Computed values

Q: What does PW91 give for Al₂NiNb [#119]?
A: The density of states within about 0.4 eV of the Fermi level is 0.811 states/eV per atom.

Task: estimate the DFT (LDA) result for NbTa₇C₂N₂ [#6].
Answer: density of states within about 0.4 eV of the Fermi level 0.371 states/eV per atom

Task: estimate the DFT-PBE result for Si-site P (PSi) (site 4 of 5) in Si₅GeSn₄ [#160] (6.67% P) (remark: doubtful).
Answer: density of states within about 0.4 eV of the Fermi level 0.145 states/eV per atom

Q: What does DFT-PBE give for MoGeSi [#107]?
A: The density of states within about 0.4 eV of the Fermi level is 0.194 states/eV per atom.

Task: estimate the LAK result for NiAs-type VP [#194].
Answer: density of states within about 0.4 eV of the Fermi level 0.573 states/eV per atom

Q: What does DFT (LDA) give for Al₅CuMoW [#123]?
A: The density of states within about 0.4 eV of the Fermi level is 0.169 states/eV per atom.

Q: What does RPBE give for Fe₉MnTi₂N₃ [#164]?
A: The density of states within about 0.4 eV of the Fermi level is 0.908 states/eV per atom, the spin polarisation near the Fermi level is 24.72 % and the largest spin moment on one atom is 3.535 μB.

Q: What does DFT-PBEsol give for C-site B (BC) in TaTiCN [#160] (1 in 7)?
A: The density of states within about 0.4 eV of the Fermi level is 0.320 states/eV per atom.

Q: What does rev-vdW-DF2 give for Zr-site Nb (NbZr) in MgCu2-type Zn₂Zr (1 in 8)?
A: The density of states within about 0.4 eV of the Fermi level is 0.951 states/eV per atom.

Task: estimate the DFT-PBE result for a neutral Co vacancy in CoNiGe4 [R-3m] (24-atom cell).
Answer: density of states within about 0.4 eV of the Fermi level 0.442 states/eV per atom

Task: estimate the DFT-r2SCAN result for CsCl-type SiRu.
Answer: density of states within about 0.4 eV of the Fermi level 0.129 states/eV per atom

Task: estimate the DFT-PBEsol result for a neutral interstitial O atom (Oᵢ) in rock-salt TaC (32-atom cell).
Answer: density of states within about 0.4 eV of the Fermi level 0.294 states/eV per atom

Q: What does DFT (LDA) give for Al substituting for Ge (next to 5 Si, 2 Ta and 3 W) in TaWGe2Si2 [Amm2] (1 in 12)?
A: The density of states within about 0.4 eV of the Fermi level is 0.283 states/eV per atom.

Task: estimate the DFT-r2SCAN result for NiPdGeSi [#6].
Answer: density of states within about 0.4 eV of the Fermi level 0.280 states/eV per atom

Task: estimate the PBE+SOC result for TiTaNb4N6 [P3m1].
Answer: density of states within about 0.4 eV of the Fermi level 0.285 states/eV per atom

Task: estimate the rev-vdW-DF2 result for Se-site Br (BrSe) (next to 3 Ta) in WTaSe₂Te₂ [#156] (under +2% of biaxial strain in the (0001) plane, 1 in 8).
Answer: density of states within about 0.4 eV of the Fermi level 0.278 states/eV per atom